{"formula": "Cs2SiTeSeS", "sg": "C2/m, #12", "xc": "r2SCAN+rVV10", "VB1–VB2 splitting [eV]": 0.13}
{"formula": "TaPaCrO6", "sg": "C2/c, #15", "xc": "HSE06", "computed bandgap energy [eV]": 3.2}
{"formula": "YLaTe6", "sg": "Amm2, #38", "xc": "r2SCAN+rVV10", "ε2^inter(3 eV)": 6.4, "ε2^inter(5 eV)": 9.2}
{"formula": "Cr4PbSe8", "sg": "R-3m, #166", "xc": "r2SCAN+rVV10", "minimum chromium–selenium bond distance d_min [Å]": 2.50, "minimum lead–selenium bond distance d_min [Å]": 2.97}
{"formula": "Bi8PdSr4", "sg": "Pmm2, #25", "xc": "r2SCAN+rVV10", "average Sr Bader charge [e]": 1.37, "average Pd Bader charge [e]": -0.69, "average Bi Bader charge [e]": -0.60}
{"formula": "TlPd2Ba6Br3", "sg": "C2/m, #12", "xc": "r2SCAN+rVV10", "Bader volume averaged over Ba sites [Å3]": 31.4, "Bader volume averaged over Pd sites [Å3]": 42.0, "Bader volume averaged over Tl sites [Å3]": 54.3, "Bader volume averaged over Br sites [Å3]": 43.7}
{"formula": "PtIr5La8", "sg": "I-4, #82", "xc": "r2SCAN", "16 component of the elastic stiffness tensor in Voigt notation [GPa]": -0.7}
{"formula": "In2SrBa2O6", "sg": "I4/mmm, #139", "xc": "r2SCAN", "VB1–VB2 splitting [eV]": 0.06}
{"formula": "ordered Au3In0.75Ga0.25", "sg": "P4/mmm, #123", "xc": "r2SCAN", "cell volume per atom [Å³ per atom]": 18}
{"formula": "SnPt4La6", "sg": "Cmcm, #63", "case": "119Sn Mössbauer spectroscopy", "xc": "r2SCAN", "isomer shift at Sn nuclei (CaSnO3 or SnO2 standard) [mm/s]": 1.95, "quadrupole splitting ΔEQ of Sn [mm/s]": 0.68, "Sn-site Vzz [×10²¹ V/m²]": -8.07, "electric field gradient asymmetry η at the tin nucleus": 0.25}
{"formula": "C16H10CdCl2N10S2", "sg": "P-1, #2", "xc": "r2SCAN+rVV10", "hole effective mass at 23° from the a axis [m_0]": 2.0, "hole effective mass along a direction 13° from [110] [m_0]": 6.0}
{"formula": "ZnAu4Ti", "sg": "C2/m, #12", "xc": "r2SCAN", "computed band gap including spin-orbit coupling [eV]": 0.00}
{"formula": "FeFr2Te2", "sg": "Ibam, #72", "xc": "r2SCAN+rVV10", "cell volume per atom [Å³ per atom]": 43}
{"formula": "Au6Ca2Ge3", "sg": "P-62m, #189", "xc": "r2SCAN", "position of the reflectivity dip [nm]": 410, "minimum reflectance of the dip [%]": 41}
{"formula": "lithium hexafluorotitanate(III)", "sg": "C2/c, #15", "xc": "r2SCAN+U shifted to the HSE06 gap", "zero-frequency electronic refractive index": 1.45, "high-frequency dielectric constant": 2.11, "RI at 589 nm": 1.46, "long-wavelength Δn": 0.025, "Δn at 589 nm": 0.027, "Abbe value": 77}
{"formula": "MgCeNa2Se4", "sg": "P2/m, #10", "xc": "r2SCAN+rVV10", "VB1–VB2 splitting [eV]": 0.02}